First-principles data

Crystal & Symmetry & Functional & Formation enthalpy [eV per atom] \\
\hline
CsInBi & P4/nmm & r²SCAN+rVV10 & -0.4 \\
Zr$_6$ON$_2$ & Pnnm & r2SCAN meta-GGA & -1.5 \\
Ba$_7$Ir$_2$O$_{13}$ & P$\bar{1}$ & r2SCAN meta-GGA & -2.3 \\
NaY5W12O32 & Pm & r2SCAN meta-GGA & -2.6 \\
LuHf$_2$N$_2$ & R$\bar{3}$m & r2SCAN meta-GGA & -1.6 \\
ZrZnGa$_2$ & I4/mmm & r2SCAN meta-GGA & -0.5 \\
Ba$_{16}$Hf$_8$S$_{35}$ & C2 & r²SCAN+rVV10 & -2.1 \\
AlSbO$_3$ & P6$_3$22 & r²SCAN+rVV10 & -2.4 \\
Pt$_5$Ge$_4$ & I4/m & DFT (PBEsol) & -0.3 \\
Lu3GeV7WO24 & P1 & HSE06 hybrid DFT & -2.7 \\
Cu$_2$Ta$_4$O$_{11}$ & C2/c & r2SCAN meta-GGA & -2.6 \\
Pt$_2$B & R3m & r2SCAN meta-GGA & -0.2 \\